DFT results

We ran DFT-HSE06 on a Cu_Zn center in zinc-blende ZnS (most stable geometry for each charge state) (remark: not checked against measurements) and found that its (-/0) defect level above the top of the valence band is 1.07 eV, its d(ET − EV)/dp, 0/-1 level is -9 meV/GPa and its d[EC − ε(0/-1)]/dP is 72 meV/GPa. Experimentally, ZnS (zinc blende, F-43m) has a defect level above the valence band of 1.2 eV (for Cu, acceptor).

We ran DFT-HSE06 on N_O in a stack of (010)-oriented m-HfO2 between (110)-oriented Mo electrodes (1.4 Å from the outermost electrode layer at interface 1, site with 2 Hf + 2 Mo nearest neighbours, areal density 9.4×10¹³ cm⁻²) (remark: one site in one model; not checked against measurements) and found that its defect formation energy, EF set by the metal electrode, μ from the total energies of the N2 and O2 molecules is 2.01 eV.

When the transition state of the gas-phase reaction Ru(C2H5)Cp(CO)2 + cyclo[CH2SiH2CH2SiH2] → Ru(CH2SiH2CH2SiH2CH2CH3)Cp(CO)2 (singlet path, step 2 of 2; second reactant: a molecular model of a carbosilane ring of two Si; surface modeled: a low-k organosilicate) is calculated with ωB97X-D3(BJ), the r(Ru–C) of the scissile bond is 2.62 Å, the Mayer bond order of the Ru–C bond broken in the reaction is 0.14, the r(Si–C) of the scissile bond is 3.54 Å, the Mayer bond order of the Si–C bond broken in the reaction is 0.00, the d(Ru–C) for the bond formed by the reaction is 2.16 Å and the bond order (Mayer) of the Ru–C bond formed on going from reactants to products is 0.76.

We ran unimolecular rate theory on r2SCAN-D4//PBE0-D3(BJ) on gaseous Cu(iPr-amd) (10 Pa in 100 Pa of N2, iPr-amd: N,N'-diisopropylacetamidinate) (remark: the same calculation in ωB97M-V missed its lab check on main-group rates; the vapour is mostly oligomers, which may decompose faster; faster routes may be missing) and found that its log10 of the total one-step unimolecular decomposition rate by way of monomers in s⁻¹ (100 °C) is -22.4, its log10 of the total one-step unimolecular decomposition rate by way of monomers in s⁻¹ (200 °C) is -12.2, its log10 of the total one-step unimolecular decomposition rate by way of monomers in s⁻¹ (300 °C) is -6.4, its log10 of the total one-step unimolecular decomposition rate by way of monomers in s⁻¹ (400 °C) is -2.8 and its temperature at which the total one-step unimolecular decomposition rate by way of monomers reaches 0.01 s⁻¹ is 430 °C.

When HfCl4 on pristine cubic (bixbyite) Y2O3(111) (molecularly adsorbed at 0.52 per nm²) is calculated with RPBE-D3//r2SCAN+rVV10 (remark: not checked against measurements; at best metastable, as a reacted form is lower in r2SCAN+rVV10), the adsorption energy E_ads (negative = exothermic) is -3.24 eV.

We ran transition-state theory on rev-vdW-DF2//r2SCAN+rVV10 on the reaction RuO4 → RuO3* + O* at a full inhibitor layer of aniline (bound by aniline → C6H6N* + ½ H2; 5.4 per nm²), less one molecule per cell, on pristine Cu(111) (1.48 nm² surface unit cell, gas-phase pressure of 10 Pa) (remark: not checked against measurements; from a constrained structure, not a true saddle; the rate leaves out the wait in a deeper state, so may be far too fast; the top may be a constrained point on the way into the layer; with estimated vibrations) and found that its log10 of the reverse rate constant in s⁻¹ at 250 °C is -5.8 and its decadic logarithm of the reaction probability per incident molecule at 250 °C is -10.2.

We ran rev-vdW-DF2//r2SCAN+rVV10 on the reaction AlCl3* → Al vacancy + AlCl3(g) at a top Al atom (originally bonded to 3 F and 3 O) on F-terminated α-Al2O3(0001) (10.2 F/nm²) (with surface reconstruction, 1.37 nm² surface cell) (remark: not checked against measurements; a state may be metastable; the starting site has a lower form; the surface has many rebuilt forms, and lower ones may exist) and found that its ΔE_des of the etch product is 3.80 eV.

When the reaction AlMe3 → AlMe2* + Me* (AlMe3 = trimethylaluminium) on clean TiN(100) (simulation cell cross-section 1.16 nm²) is calculated with RPBE//r2SCAN+rVV10 (remark: r2SCAN+rVV10 missed its lab check on barriers), the surface reaction barrier starting from the adsorbed state is 1.49 eV and the ΔE‡ relative to the separated reactants is 0.99 eV.

We ran DFT-r2SCAN on Cu substituting for Ru at the Σ7 (321)[-111] symmetric tilt grain boundary in CsCl-type RuAl (substituting for Ru 1.4 Å from the boundary plane, one solute atom per 1.00 nm²) (remark: not checked against measurements) and found that its segregation energy relative to a substitutional site in bulk RuAl (negative = favorable segregation) is -0.03 eV.

We ran PBEsol ΔSCF on r2SCAN+rVV10 geometries on an Al atom (bonded to 2 C, and to O and Ru of the surface) of intact adsorbed AlMe3 on (2×2)-O_hcp/Ru(0001) at θ_O = 0.25 (0.99 nm⁻² coverage) (remark: its lab check passed, but had no case like this; partly dissociated, with a bond stretched by over 18%; its calibration, in a metal, may not carry over; at best metastable, as a reacted form is lower) and found that its EB(Al 2p3/2) (EF = 0, calibrated to one experimental line) is 73.31 eV.

When XeF2 on Si(100)-(2×1) where every dimer carries one OH on one atom and one H on the other, the OH always on the same side of the row (coverage 0.85 per nm², reacted: split into Xe (unbound) and 2 × F (on Si), 2 Xe-F bonds opened) is calculated with ωB97M-V//r2SCAN+rVV10 (remark: not checked against measurements; other products may be lower), the energy change on reactive adsorption of the gas-phase molecule (negative if exothermic) is -7.65 eV.

We ran ωB97M-V/C-PCM//B3LYP-D4 on Si nitride Si-N bond cleavage by F⁻ (Si(NH2)2F-NHSiH3 cluster, water as solvent) (6 additional explicit water molecules, 1 M etchant, associative mechanism) (remark: this method missed its lab check; the change with temperature is unreliable; probably overstates the barrier, as another protonated group would leave first; ωB97M-V's Si-N barriers are far below those from measured etch rates) and found that its log10 k (Eyring, per bond, k in s⁻¹, 80 °C, 1 M etchant) is 2.2.

We ran scalar-relativistic CCSD(T) on a two-atom system of uncharged Co and Tl in free space (lowest state found, E(AB) − E(A) − E(B)) (remark: not checked against measurements; lacks spin-orbit coupling, which matters here) and found that its interaction energy at a separation of 1 Å is 184.7 eV, its interaction energy at a separation of 1.1 Å is 119.9 eV, its interaction energy at a separation of 1.2 Å is 78.55 eV, its interaction energy at a separation of 1.6 Å is 13.86 eV, its interaction energy at a separation of 1.8 Å is 4.971 eV and its interaction energy at a separation of 2 Å is 1.204 eV.

We ran ωB97M-V/SMD//B3LYP-D4 on the second intermediate (Int2) for HF2⁻ attack on Si(OH)F2-OSi(OH)3 (a cluster representing SiO2) leading to Si–O bond rupture in water (3 further explicit waters, etchant at 1 mol/L, associative path; at this point: adduct) and found that its Wiberg bond index (WBI) for the Si-O bond to the departing group is 0.54, its intrinsic atomic orbital (IAO) charge on the Si center is 1.95 e and its net atomic charge of the leaving O from IAO population analysis is -1.05 e.

When the step along [010] on the (100) surface of cubic Ir in Fm-3m (obtained from the unreconstructed stepped (701) surface with single-layer steps and 13.4 Å terraces) is calculated with r2SCAN+rVV10 on rescaled PBEsol geometries (remark: such dipoles came out smaller than the few measured ones), the step-induced dipole moment μ per edge repeat (μ > 0 lowers the work function) is 0.298 D.

When the reaction aniline → NHPh* + H* (by N-H scission, opening one of the surface's Si-O bonds) on (101)-oriented α-cristobalite SiO2 capped with 4.9 OCH3 per nm² of surface (1.63 nm² surface unit cell, gas-phase pressure of 10 Pa) is calculated with transition-state theory on ωB97M-V//r2SCAN+rVV10 (remark: r2SCAN+rVV10 missed its lab check on sticking probabilities; with estimated vibrations), the log10 of the first-order rate constant for reaction of the adsorbed species, in s⁻¹, at 250 °C is -10.0.